Computed values

r2SCAN predicts that SrCaCuS₃ (Cmcm) has a ρ_calc of 3.51 g cm⁻³.
r2SCAN predicts that Ba₅Ca₃ (P4/mmm) has a B of 10.7 GPa.
r2SCAN predicts that CrAlB₄ (Immm) has an EFG tensor eigenvalue V_zz for Cr of -3.42 ×10²¹ V/m², an EFG asymmetry (Cr) of 0.48, a size of the Cr NMR quadrupolar coupling C_Q of 12.4 MHz, a highest zero-field quadrupole resonance frequency of the Cr nuclei of 6.44 MHz, an EFG tensor eigenvalue V_zz for Al of 0.51 ×10²¹ V/m² and an EFG asymmetry (Al) of 0.00.
r2SCAN predicts that CaLa₃Rh₈ (R3m) has a Rh–Rh nearest-neighbor distance of 2.68 Å, a first-neighbor distance r(La–Rh) of 3.10 Å and a first-neighbor distance r(Ca–Rh) of 3.14 Å.
r2SCAN gives Sc3Co2Ni (P4/mmm) (remark: metallic, and in good metals electrons carry most of the heat) a Pugh's ratio B/G of 1.69, a compressional wave velocity of 5.85 km s⁻¹, a shear-wave speed c_s of 3.37 km s⁻¹, an average acoustic velocity of 3.74 km s⁻¹, a Debye temperature θ_D of 446 K and a minimum phonon thermal conductivity of 1.1 W/mK.
r²SCAN+U predicts that Fr₂NaCoF₆ (C2/m) has a number of 3d electrons per cobalt atom in filled states of 6.6, a band center ε_3d − E_VBM of occupied Co states of -4.26 eV, a number of 2p electrons per fluorine atom in filled states of 5.7 and a band center ε_2p − E_VBM of occupied F states of -1.80 eV.
r2SCAN gives Sr₅Ag₂F₁₂ (C2/m) a ρ_calc of 4.58 g cm⁻³.
r2SCAN predicts that ZrRhPtZn (I4̄m2) has a density of states at the Fermi energy of 0.29 per eV per atom.